formula, system, method, remark, result
amorphous Ga-Zn oxide (Ga:Zn = 1:5), "Zn atom (bonded to 5 O; to 4 O without the defect; 2.48 Å from the defect) at interstitial H (charge +1; as a hydroxyl; nearest metals Zn at 2.5 Å, Zn at 2.6 Å, Zn at 2.6 Å, Zn at 2.7 Å and Zn at 2.7 Å)", LAK on r²SCAN geometries, "such values missed their lab check; a learned potential made the glass; includes a lasting rearrangement of the glass; the sign means little, as η is near 1", ⁶⁷Zn NMR quadrupolar coupling parameter C_Q -7.0 MHz
a-InZnO (In:Zn = 1:2), "Zn atom (bonded to 4 O; 3.25 Å from the defect) at an O vacancy (charge 0; the missing O was bonded to 2 In and 1 Zn; nearest metals In at 1.6 Å, Zn at 1.6 Å, In at 2.1 Å, Zn at 2.9 Å and Zn at 3.2 Å)", LAK on r²SCAN geometries, such values missed their lab check; a learned potential made the glass, ⁶⁷Zn NMR quadrupolar coupling parameter C_Q -21.1 MHz
a-InZnO (In:Zn = 1:3), "Zn atom (bonded to 4 O; 3.93 Å from the defect) at an O vacancy with one H 4.1 Å away (charge -1; as H on metal; the missing O was bonded to 1 In and 3 Zn; the metals nearest to the vacant site are In at 1.4 Å, Zn at 1.8 Å, Zn at 2.1 Å, Zn at 2.7 Å and Zn at 3.3 Å)", r2SCAN, "such values missed their lab check; a learned potential made the glass; it may ionize in a larger cell; metals trap two of the electrons, and in HSE06 such forms are almost never as stable as charge +1", ⁶⁷Zn NMR quadrupolar coupling parameter C_Q 16.0 MHz; asymmetry parameter η of the electric field gradient tensor 0.46
a-GaZnO (Ga:Zn = 2:1), "Zn atom (bonded to 4 O; 3.91 Å from the defect) at interstitial H (charge -1; as H on metal; nearest metals Ga at 1.6 Å, Ga at 2.0 Å, Ga at 2.5 Å, Ga at 3.1 Å and Zn at 3.4 Å)", LAK on r²SCAN geometries, such values missed their lab check; a learned potential made the glass; usually not the lowest form at this charge, ⁶⁷Zn NMR quadrupolar coupling parameter C_Q 18.6 MHz
a-GaZnO (Ga:Zn = 1:2), "Zn atom (bonded to 3 O and 1 H; to 4 O without the defect; 1.99 Å from the defect) at an O vacancy holding two H (charge 0; as two H on metals; the missing O was bonded to 1 Ga and 3 Zn; nearest metals Ga at 1.7 Å, Zn at 2.2 Å, Zn at 2.4 Å, Zn at 2.5 Å and Zn at 3.3 Å)", LAK on r²SCAN geometries, such values missed their lab check; a learned potential made the glass; includes a lasting rearrangement of the glass, ⁶⁷Zn NMR quadrupolar coupling parameter C_Q 43.8 MHz
a-InZnO (In:Zn = 1:5), "Zn atom (bonded to 5 O; 3.74 Å from the defect) at interstitial H (charge -1; as H on metal; nearest metals Zn at 1.7 Å, In at 1.9 Å, Zn at 2.7 Å, Zn at 2.8 Å and Zn at 3.0 Å)", LAK on r²SCAN geometries, "such values missed their lab check; a learned potential made the glass; usually not the lowest form at this charge; includes a lasting rearrangement of the glass; the sign means little, as η is near 1", ⁶⁷Zn NMR quadrupolar coupling parameter C_Q -11.5 MHz
a-InGaZnO (In:Ga:Zn = 1:3:6), "Zn atom (neighbours O at 1.90, 1.91, 1.98 and 2.06 Å; nearest metal Ga at 2.87 Å; 2.47 Å from the defect) at an O vacancy (charge +2; the missing O was bonded to 1 In and 3 Zn; nearest metals Zn at 2.0 Å, Zn at 2.0 Å, In at 2.4 Å, Zn at 2.5 Å and Zn at 2.9 Å)", HSE06 on r²SCAN geometries, such values missed their lab check; a learned potential made the glass, ⁶⁷Zn NMR quadrupolar coupling parameter C_Q 24.3 MHz; asymmetry parameter η of the electric field gradient tensor 0.30
a-GaZnO (Ga:Zn = 1:1), "Zn atom (bonded to 4 O at 1.93 to 2.14 Å), pristine, quenched model 7", r²SCAN with semicore states, such values missed their lab check; a learned potential made the glass, ⁶⁷Zn NMR quadrupolar coupling parameter C_Q 29.6 MHz